## W2CuPt in P4/mmm
MS2 results
remark: doubtful
density of states within about 0.2 eV of the Fermi energy: 0.788 states/eV per atom
average vF: 3.740 10⁵ m/s

## Ta2Co3Cu in R-3m, +6.75% shear strain between [0001] and [1-100]
WC results
density of states within about 0.2 eV of the Fermi energy: 1.066 states/eV per atom
strain energy: 18.80 meV per atom
tangential stress: 7.276 GPa

## YMg₂ in I4/mmm, tetragonal
LDA results
density of states within about 0.2 eV of the Fermi energy: 0.893 states/eV per atom
average vF: 4.207 10⁵ m/s
Voigt–Reuss–Hill shear modulus: 25.47 GPa
E_VRH: 63.72 GPa
elastic stiffness constant C11: 67.38 GPa
elastic stiffness constant C12: 23.62 GPa

## Ag₄Au in Immm, orthorhombic
HISS results
density of states within about 0.2 eV of the Fermi energy: 0.203 states/eV per atom

## CoPt2Al4 in R-3m, +1.2% biaxial strain in the (0001) plane
HSE06 results
density of states within about 0.2 eV of the Fermi energy: 0.134 states/eV per atom
strain energy: 4.240 meV per atom
direction-averaged in-plane stress σip (positive for tension): 3.826 GPa

## CuRuZrSc in F4̄3m, cubic
sX-LDA results
density of states within about 0.2 eV of the Fermi energy: 0.514 states/eV per atom

## Mo₂TiSi₂C₅ in R3m, rhombohedral, under biaxial strain of +1% in the (0001) plane
PBEsol results
density of states within about 0.2 eV of the Fermi energy: 0.411 states/eV per atom
strain energy: 2.595 meV per atom
direction-averaged in-plane stress σip (positive for tension): 3.585 GPa

## Sc2NbZn in P4/mmm, -2.4% biaxial strain in the (100) plane
PBEsol+SOC results
density of states within about 0.2 eV of the Fermi energy: 0.927 states/eV per atom
average vF: 2.946 10⁵ m/s